Calculated properties

(100)-oriented TiN with a clean surface, etch step O2(g) → 2 O (each on 1 Ti) (O2 breaking its O-O bond), 1.16 nm² surface cell / rev-vdW-DF2//r²SCAN+rVV10 (remark: not checked against measurements) / adsorption energy before reaction (negative if bound): -3.04 eV / reaction energy (from the separated reactants to the product): -5.68 eV
Bi4 cluster on Al(111), minimum-energy surface-parallel geometry / r²SCAN+rVV10 / shortest Bi-Bi distance within the cluster: 3.17 Å / shortest distance to a surface Al atom: 2.77 Å / net Hirshfeld spin moment on the cluster: 0.0 μB / adhesion energy against the free cluster frozen in this shape (positive if bound): 7.16 eV
alpha-quartz GeO2, oxygen divacancy, charge 0, atom: Ge with 3 O at 1.77 Å and 1 Ge at 2.49 Å, 1.5 Å from the defect / PBEsol ΔSCF on r²SCAN geometries (remark: such values missed their lab check) / core-level Ge 2p binding-energy shift (relative to the perfect crystal): -0.28 eV
ferroelectric Bi2O9SrTa2, Pt at the Ta position / r²SCAN / distance from the Pt atom to its nearest neighbour, O (charge 0): 1.93 Å / displacement of the Pt atom from the lattice site (charge 0): 0.10 Å / distance from the Pt atom to its nearest neighbour, O (charge -1): 1.99 Å / displacement of the Pt atom from the lattice site (charge -1): 0.10 Å / distance from the Pt atom to its nearest neighbour, O (charge -3): 2.00 Å / displacement of the Pt atom from the lattice site (charge -3): 0.05 Å
a-Ga-Zn-O (cation ratio Ga:Zn = 1:5), Zn atom (bonded to 4 O; 3.42 Å from the defect) at an O vacancy with one H 2.3 Å away (charge -1; as H on metal; the missing O was bonded to 2 Ga and 1 Zn; the metals nearest to the vacant site are Ga at 1.6 Å, Ga at 1.8 Å, Zn at 2.5 Å, Zn at 2.9 Å and Zn at 3.3 Å) / r²SCAN (remark: not checked against measurements; a learned potential made the glass; metals trap two of the electrons, and in HSE06 such forms are almost never as stable as charge +1; without the cell's charged background, about 0.2 eV higher per unit of positive charge; with the core hole its sign may differ) / initial-state Zn 1s binding-energy shift (relative to its element's mean in the defect-free film): 0.08 eV / initial-state Zn 1s binding-energy shift (relative to the same atom without the defect): -0.06 eV
an O vacancy with 2 N in place of 2 O beside it near the interface of amorphous HfO2 on amorphous In3GaZn2O8, 0.1 Å into the amorphous HfO2 from interface 1 / HISS (remark: one site in one model; shallow levels aren't counted; involves a charge at which two N have bonded as N2 or its anion; the defect moves or rebonds away from this site; includes a wider rearrangement of the stack) / stable charge with the Fermi level at the VBM of amorphous In3GaZn2O8: 6 e
bare zinc-blende ZnS(110), surface S atom (bonded to 3 Zn, and to Hf of the adsorbate; 0.1 Å below the adsorbate-free surface's top heavy atom; one of 2 alike) beside intact adsorbed HfCl4, coverage 0.82 per nm² / HSE06 ΔSCF on r²SCAN+rVV10 geometries (remark: its lab check passed, but had no case like this) / core-level S 2p3/2 binding energy (from the vacuum level of the adsorbate-free surface, calibrated to one measured line): 167.15 eV / core-level S 2p3/2 binding-energy shift (relative to the substrate's own line): 0.09 eV
bare Cu(111) slab, Al atom (bonded to O and 2 C, and to 2 Cu of the surface) of intact adsorbed AlMe2(OiPr), surface concentration Γ = 0.67 nm⁻² / r²SCAN+rVV10 / bond length Al-O: 1.80 Å / bond length Al-C: 1.97 Å / shortest bond length Al-Cu (to the surface): 2.65 Å / longest bond length Al-Cu (to the surface): 2.68 Å / height above the adsorbate-free surface's top heavy atom: 2.3 Å
wurtzite ZnO(0001) sandwiched between short-circuited Co(0001) electrodes, 8 cation planes thick, hcp Co strained to fit the film, abrupt single-domain model / LDA on r²SCAN+rVV10 geometries (remark: not checked against measurements; an electrode reconstructed; carriers spilled into the film in r2SCAN+rVV10, so barriers and fields reflect a pinned band edge, not the interface) / out-of-plane electric field in the film (negative if it opposes the polarization): 3.9 MV/cm
amorphous Si2N2O with 1.7 NH2, 3.4 OH and 3.4 NH per nm², after adsorbing 6.8 HCl per nm², 1.18 nm² cell / r²SCAN+rVV10 (remark: a rebuilt layer, which a real surface needn't reach; from a provisional projection; one patch of a glass that a learned potential made; the starting surface has a lower form) / mean Cl-Si ICOHP (added Cl bonded to 1 Si): -7.88 eV / mean Cl-Si bond order ICOBI (added Cl bonded to 1 Si): 0.88
reaction Rh(acac)(cod)* → Rh(cod)* + acac* on Rh(111) precovered with 15.9 Zn per nm², 1.57 nm² cell, acac: acetylacetonate, cod: 1,5-cyclooctadiene / optB88-vdW//rev-vdW-DF2 (remark: the same calculation in rev-vdW-DF2 missed its lab check on clean surfaces' barriers) / activation barrier from the adsorbed reactant: 0.28 eV / energy of the transition state relative to the gas-phase reactant: -0.80 eV
4H-CSi, C interstitial complexed with a C interstitial, 4H polytype, charge +1, Cs symmetry, local vibrational mode: the 4th highest of 4, mostly of atoms other than the defect's C and C, in a phonon gap / r²SCAN (remark: its lab check passed, but had no case like this) / harmonic wavenumber: 688 cm-1 / harmonic wavenumber (¹³C in place of ¹²C at both of the defect's C): 686 cm-1 / harmonic wavenumber (¹³C in place of ¹²C at a C 1.43 Å from the defect's C): 677 cm-1